Calculated properties

r²SCAN+U+rVV10 predicts that Tl5FeBr8 (I-4) has an E_hull of 141 meV/atom, a D_calc of 5.07 g/cc and a heat of formation with spin-orbit effects included of -0.692 eV per atom.

DFT (r2SCAN) gives Cu3 Pt2 Sc4 (P-3m1) a formation energy per atom of -0.68 eV per atom.